Computed values

HSE06//r2SCAN+rVV10 gives the reaction H(surface) + HI(g) → I(surface) + H2(g) on 4H-SiC(000-1), with one H on each top C atom, after replacing 1.0 H per nm² by I (0.98 nm² cell) (remark: r2SCAN+rVV10 missed its lab check on metals; on the hexagonally stacked one of this polytype's two terraces) an integral reaction energy at this coverage, averaged from zero coverage of 0.60 eV.
RPBE//r2SCAN+rVV10 predicts that the reaction 1/2 O2(g) → O(surface) on O adsorbed at 1.5 per nm² on H-terminated Ge(110) (one H on each top Ge) (1.36 nm² supercell) (remark: r2SCAN+rVV10 missed its lab check on metals) has an integral reaction energy at this coverage, averaged from zero coverage of -2.34 eV and a mean reaction energy between 0.7 nm⁻² and this coverage of -2.41 eV.
r2SCAN+rVV10 predicts that the reaction HBr(g) → HBr(surface, split or whole) on HBr-modified α-MoO3(010) (1.5 molecules/nm² adsorbed on the bare surface) (1.29 nm² supercell) (remark: not checked against measurements; the slab may be too thin) has an integral reaction energy at this coverage, averaged from zero coverage of -0.22 eV.
rev-vdW-DF2//r2SCAN+rVV10 predicts that the reaction HCl(g) → HCl(surface, split or whole) on hydroxylated cubic bixbyite Y2O3(111) (initial bridging OH density 3.1 nm⁻²) at an adsorbed HCl coverage of 1.0 nm⁻² (1.94 nm² supercell) (remark: not checked against measurements; a rebuilt layer, which a real surface needn't reach) has an integral reaction energy at this coverage, averaged from zero coverage of -2.46 eV and a mean reaction energy between 0.5 nm⁻² and this coverage of -2.25 eV.
rev-vdW-DF2//r2SCAN+rVV10 gives the reaction HF(g) → HF(surface, split or whole) on GaN(0001), with NH2 on three in four of the top Ga atoms and NH3 on the rest, after adsorbing 3.8 HF per nm² (1.05 nm² cell) (remark: not checked against measurements; the polar slab has an unscreened field) an integral reaction energy at this coverage, averaged from zero coverage of -1.36 eV and a mean reaction energy between 1.9 nm⁻² and this coverage of -1.28 eV.
r2SCAN+rVV10 predicts that the reaction HF(g) → HF(surface, split or whole) on β-Si3N4(0001) with 6.0 NH2 and 6.0 NH per nm², after adsorbing 5.3 HF per nm² (1.50 nm² cell) (remark: not checked against measurements) has an integral reaction energy at this coverage, averaged from zero coverage of -1.31 eV and a mean reaction energy between 4.0 nm⁻² and this coverage of -1.48 eV.
RPBE//r2SCAN+rVV10 predicts that the reaction OH(surface) + HCl(g) → Cl(surface) + H2O(g) on structurally rearranged OH-functionalized amorphous Al2O3 surface following OH-to-Cl ligand exchange at 5.4 nm⁻² (1.11 nm² supercell) (remark: not checked against measurements; a rebuilt layer, which a real surface needn't reach; one patch of a glass that a learned potential made) has a mean reaction energy between 3.6 nm⁻² and this coverage of 0.19 eV.
rev-vdW-DF2//r2SCAN+rVV10 predicts that the reaction S(g) → S(surface) on initially bare Al(100), after adsorbing 0.8 S per nm² (1.27 nm² cell) (remark: r2SCAN+rVV10 missed its lab check) has an integral reaction energy at this coverage, averaged from zero coverage of -4.94 eV.
RPBE//r2SCAN+rVV10 predicts that the reaction O(surface) + Br2(g) → 2 Br(surface) + 1/2 O2(g) on Br-substituted SrO-terminated tetragonal SrTiO3(001), initially bare, with 2.5 O per nm² each swapped for 2 Br (1.21 nm² supercell) (remark: not checked against measurements; a rebuilt layer, which a real surface needn't reach) has an integral reaction energy at this coverage, averaged from zero coverage of -1.46 eV.
rev-vdW-DF2//r2SCAN+rVV10 gives the reaction HF(g) → HF(surface, split or whole) on Si(111):H with one H on every top-layer Si atom, after uptake of 5.2 HF per nm² (1.15 nm² supercell) (remark: r2SCAN+rVV10 missed its lab check on metals; a rebuilt layer, which a real surface needn't reach) a mean reaction energy between 3.5 nm⁻² and this coverage of -1.00 eV.
RPBE//r2SCAN+rVV10 predicts that the reaction HF(g) → F(surface) + 1/2 H2(g) on rearranged form of bare C54-TiSi2(001), after adsorbing 0.6 F per nm² (1.57 nm² supercell) (remark: not checked against measurements; a rebuilt layer, which a real surface needn't reach) has an integral reaction energy at this coverage, averaged from zero coverage of -1.24 eV.
RPBE//r2SCAN+rVV10 gives the reaction HBr(g) → HBr(surface, split or whole) on initially clean amorphous HfO2 after adsorption of 5.0 HBr/nm² (1.20 nm² supercell) (remark: not checked against measurements; a rebuilt layer, which a real surface needn't reach; one patch of a glass that a learned potential made) an integral reaction energy at this coverage, averaged from zero coverage of -0.90 eV and a mean reaction energy between 2.5 nm⁻² and this coverage of -0.62 eV.
r2SCAN+rVV10 predicts that the reaction 1/2 F2(g) → F(surface) on F-covered ZrN(100) at a coverage of 14.3 F atoms/nm², starting from the clean surface (0.84 nm² supercell) (remark: not checked against measurements; a rebuilt layer, which a real surface needn't reach; the slab may be too thin) has an integral reaction energy at this coverage, averaged from zero coverage of -4.77 eV and a mean reaction energy between 9.5 nm⁻² and this coverage of -4.40 eV.
rev-vdW-DF2//r2SCAN+rVV10 predicts that the reaction 1/2 O2(g) → O(surface) on initially bare Nb(110), after adsorbing 19.6 O per nm² (0.92 nm² cell) (remark: r2SCAN+rVV10 missed its lab check; a rebuilt layer, which a real surface needn't reach) has an integral reaction energy at this coverage, averaged from zero coverage of -4.59 eV and a mean reaction energy between 13.0 nm⁻² and this coverage of -4.65 eV.
r2SCAN+rVV10 gives the reaction HBr(g) → HBr(surface, split or whole) on rearranged form of bare monoclinic ZrO2(001), after adsorbing 8.4 HBr per nm² (1.07 nm² cell) (remark: not checked against measurements; a rebuilt layer, which a real surface needn't reach) an integral reaction energy at this coverage, averaged from zero coverage of -1.46 eV and a mean reaction energy between 5.6 nm⁻² and this coverage of -0.91 eV.
rev-vdW-DF2//r2SCAN+rVV10 predicts that the reaction 1/2 O2(g) → O(surface) on diamond(100)-(2×1), with one H on each dimer atom, after adsorbing 7.9 O per nm² (1.01 nm² supercell) (remark: r2SCAN+rVV10 missed its lab check on metals) has an integral reaction energy at this coverage, averaged from zero coverage of -1.85 eV and a mean reaction energy between 2.0 nm⁻² and this coverage of -1.89 eV.
r2SCAN+rVV10 gives the reaction HF(g) → HF(surface, split or whole) on fluorinated rutile GeO2 (110) facet (initially 5.6 bridging and 5.6 terminal F/nm²) at a surface uptake of 7.5 HF/nm² (1.07 nm² supercell) (remark: not checked against measurements; a rebuilt layer, which a real surface needn't reach; sensitive to the slab's thickness) an integral reaction energy at this coverage, averaged from zero coverage of -0.77 eV and a mean reaction energy between 5.6 nm⁻² and this coverage of -1.17 eV.
RPBE//r2SCAN+rVV10 predicts that the reaction NH3(g) → N(surface) + 3/2 H2(g) on Rh(100) surface carrying 3.5 adsorbed nitrogen atoms per nm², with no termination before adsorption (1.15 nm² supercell) (remark: r2SCAN+rVV10 missed its lab check) has an integral reaction energy at this coverage, averaged from zero coverage of 0.68 eV.
r2SCAN+rVV10 predicts that the reaction F(g) → F(surface) on W(100) surface carrying 15.0 adsorbed fluorine atoms per nm², with no termination before adsorption (0.80 nm² supercell) (remark: this method missed its lab check; r2SCAN+rVV10's magnetism here may be an artefact) has an integral reaction energy at this coverage, averaged from zero coverage of -5.35 eV.
HSE06//r2SCAN+rVV10 predicts that the reaction 1/2 F2(g) → F(surface) on F-covered GaAs(110) at a coverage of 1.5 F atoms/nm², starting from the clean surface (1.35 nm² supercell) (remark: r2SCAN+rVV10 missed its lab check on metals; a rebuilt layer, which a real surface needn't reach) has an integral reaction energy at this coverage, averaged from zero coverage of -3.08 eV.
r2SCAN+rVV10 predicts that the reaction HCl(g) → HCl(surface, split or whole) on rearranged form of amorphous SiO2 with OH, after adsorbing 1.4 HCl per nm² (1.45 nm² cell) (remark: not checked against measurements; a rebuilt layer, which a real surface needn't reach; one patch of a glass that a learned potential made) has a mean reaction energy between 0.7 nm⁻² and this coverage of -0.70 eV.
r2SCAN+rVV10 gives the reaction N(g) → N(surface) on N-covered InP(110) at a coverage of 1.4 N atoms/nm², starting from the clean surface (1.47 nm² supercell) (remark: this method missed its lab check on metals; a rebuilt layer, which a real surface needn't reach; this coverage is unstable against its neighbours, or a lower structure was missed) an integral reaction energy at this coverage, averaged from zero coverage of -4.19 eV.
rev-vdW-DF2//r2SCAN+rVV10 gives the reaction HF(g) → F(surface) + 1/2 H2(g) on Au(111) surface carrying 4.6 adsorbed fluorine atoms per nm², with no termination before adsorption (0.87 nm² supercell) (remark: r2SCAN+rVV10 missed its lab check) an integral reaction energy at this coverage, averaged from zero coverage of 1.04 eV.
r2SCAN+rVV10 gives the reaction F(g) → F(surface) on initially bare Cu(100), after adsorbing 23.7 F per nm² (1.01 nm² cell) (remark: this method missed its lab check; a rebuilt layer, which a real surface needn't reach) an integral reaction energy at this coverage, averaged from zero coverage of -3.77 eV.
r2SCAN+rVV10 gives the reaction F(g) → F(surface) on Pd(111) surface carrying 11.4 adsorbed fluorine atoms per nm², with no termination before adsorption (0.79 nm² supercell) (remark: this method missed its lab check; a rebuilt layer, which a real surface needn't reach; its electronic state is in doubt; r2SCAN+rVV10's magnetism here may be an artefact) an integral reaction energy at this coverage, averaged from zero coverage of -3.14 eV.
r2SCAN+rVV10 gives the reaction O(surface) + 1/2 S2(g) → S(surface) + 1/2 O2(g) on initially bare rutile SnO2(110), after replacing 2.3 O per nm² by S (1.29 nm² supercell) (remark: not checked against measurements; sensitive to the slab's thickness) an integral reaction energy at this coverage, averaged from zero coverage of 1.04 eV.
r2SCAN+rVV10 gives the reaction Cl(g) → Cl(surface) on Ta(110) surface carrying 3.3 adsorbed chlorine atoms per nm², with no termination before adsorption (0.92 nm² supercell) (remark: this method missed its lab check) an integral reaction energy at this coverage, averaged from zero coverage of -5.11 eV.
RPBE//r2SCAN+rVV10 gives the reaction HF(g) → HF(surface, split or whole) on NH2/NH3-terminated AlN(0001) (3:1, one ligand on every top Al) after HF adsorption at 4.0 nm⁻² (1.00 nm² supercell) (remark: not checked against measurements; the polar slab has an unscreened field) a mean reaction energy between 2.0 nm⁻² and this coverage of -1.44 eV.
HSE06//r2SCAN+rVV10 gives the reaction HF(g) → HF(surface, split or whole) on (001)-oriented anatase-phase TiO2 with HF adsorbed on its previously bare surface at an areal density of 7.0 nm⁻² (1.28 nm² supercell) (remark: not checked against measurements; a rebuilt layer, which a real surface needn't reach; the starting surface has a lower form) an integral reaction energy at this coverage, averaged from zero coverage of -1.47 eV and a mean reaction energy between 5.5 nm⁻² and this coverage of -0.93 eV.
RPBE//r2SCAN+rVV10 predicts that the reaction H(g) → H(surface) on Ag(111) surface carrying 27.8 adsorbed hydrogen atoms per nm², with no termination before adsorption (0.86 nm² supercell) (remark: r2SCAN+rVV10 missed its lab check; a rebuilt layer, which a real surface needn't reach) has an integral reaction energy at this coverage, averaged from zero coverage of -1.73 eV.
r2SCAN+rVV10 gives the reaction 1/2 Cl2(g) → Cl(surface) on 0.9 Cl atoms nm⁻² on initially bare CoSi2(111) ending in a Si-Co-Si trilayer (1.10 nm² supercell) (remark: not checked against measurements) an integral reaction energy at this coverage, averaged from zero coverage of -2.14 eV.